HSE06 predicts that a neutral indium vacancy in tetragonal AlInMg (I4mm, No. 107) (27-atom cell) has a density of states within about 0.4 eV of the Fermi level of 0.389 states/eV per atom.
LDA predicts that the (110) Heusler AlNi$_2$V surface (8.1 Å film) has a density of states within about 0.2 eV of the Fermi level of 1.055 states/eV per atom.
PBEsol predicts that trigonal Cu$_7$Ni$_5$ (P3m1, No. 156) has a lattice constant a of 2.482 Å and a lattice constant c of 24.49 Å.
HSE06+D3 gives monoclinic AsBi$_3$Cl$_4$Te$_4$ (Cm, No. 8) a volume of 32.4 Å³ per atom.
PET-OMat-S (machine-learned potential) gives the (110) surface of Ca5Au4Ge (P4/mmm) (5.0 Å film) a surface energy of 0.50 J/m².
r2SCAN predicts that a neutral tantalum self-interstitial in orthorhombic Hf$_2$MoSi$_2$Ta (Pmc2$_1$, No. 26) (24-atom cell) has a largest shift of a host atom of 2.276 Å.
HSE06 predicts that a neutral O vacancy in CaRu2O6 (P-31m) (27-atom cell, from the pure elements) (remark: doubtful: the cells may be in different spin or electronic states, so their differences needn't come from the stated change) has a defect formation energy of -2.56 eV.
r2SCAN+rVV10 predicts that substitutional iron on the platinum site in cubic AlCuIrPt (F$\bar{4}$3m, No. 216) (1 in 8) has a substitution energy of 1.28 eV.
HSEsol predicts that the (001) surface of AuInTe2 (I-42m) (20.7 Å film) has a theoretical smallest direct gap of 1.994 eV.
PBEsol predicts that substitutional antimony on the germanium site in triclinic Ge$_2$Pt$_3$Si$_2$ (P$\bar{1}$, No. 2) (1 in 10) has a substitution energy of 0.45 eV.
PBEsol predicts that W substituting for Mo in MoNi2Si3 (R3m) (1 in 4) has a substitution energy of 0.39 eV.
r2SCAN+rVV10 predicts that tetragonal N$_8$TiZr$_7$ (P4/mmm, No. 123) has a density of states within about 0.4 eV of the Fermi level of 0.334 states/eV per atom.
r2SCAN gives cubic Hf$_6$N$_2$TiZr (Fm$\bar{3}$m, No. 225) a density of 11.46 g/cm³, a mean distance to the nearest neighbour of 2.424 Å, a lattice constant a of 8.953 Å, a mean distance from Zr to its 12 nearest neighbours of 3.166 Å and a mean distance from Ti to its 12 nearest neighbours of 3.166 Å.
r2SCAN+D3(BJ) gives a free-standing 2D crystal of hexagonal BrHIY (P6$_3$mc, No. 186) (2 layers) (remark: doubtful) an ionization potential of 6.17 eV.
SCAN+rVV10 predicts that alpha-yttrium dicarbide has a density of states within about 0.4 eV of the Fermi level of 0.250 states/eV per atom.
HSE06 gives a neutral cadmium vacancy in tetragonal CdCl$_5$Cs$_3$ (I4/mcm, No. 140) (36-atom cell, from the pure elements) (remark: doubtful: it includes the strain energy of another functional's geometry) a defect formation energy of 5.13 eV.
PBEsol gives the (110) tetragonal Al$_5$MnPd$_4$ surface (P4/mmm, No. 123) (6.4 Å film) a density of states within about 0.2 eV of the Fermi level of 0.500 states/eV per atom, a spin polarisation near the Fermi level of -12.57 % and a largest spin moment on one atom of 2.903 μB.
PBEsol predicts that a (110) film of Cr3Pd2 (about 8 Å thick, with Fe for the outermost Cr) (remark: doubtful) has a density of states within about 0.2 eV of the Fermi level of 1.084 states/eV per atom, a spin polarisation near the Fermi level of 11.69 % and a largest spin moment on one atom of 2.001 μB.
LDA gives the (001) monoclinic Ag$_2$SeTe$_2$ surface (C2/m, No. 12) (17.1 Å film) a density of states within about 0.2 eV of the Fermi level of 0.661 states/eV per atom.
r2SCAN predicts that trigonal Ga$_2$Mn$_2$Se$_5$ (P$\bar{3}$m1, No. 164) (remark: not the ground state) has a net moment of 1.11 μB per atom.
HSE06 predicts that the (010) monoclinic AsRuSb surface (P2$_1$/c, No. 14) (12.8 Å film) has an ionization potential of 5.24 eV.
PBEsol gives substitutional tungsten on the germanium site in chalcopyrite cadmium germanium diarsenide (I$\bar{4}$2d, No. 122) (1 in 8) (remark: doubtful: the moment doesn't fit the electron count, so bands are partly filled on this k-mesh) a net spin moment of the cell of 1.185 μB and a largest spin moment on one atom of 0.527 μB.
SCAN+rVV10 gives neutral antisite hafnium on the zirconium sublattice in orthorhombic Hf$_2$N$_4$Zr (Cmcm, No. 63) (42-atom cell) a theoretical widest gap near the Fermi level of 0.230 eV and a theoretical gap between filled and empty levels of 0.230 eV.
HSE06 predicts that rhombohedral LiLuTe$_2$ (R$\bar{3}$m, No. 166) has a theoretical band gap of 1.70 eV.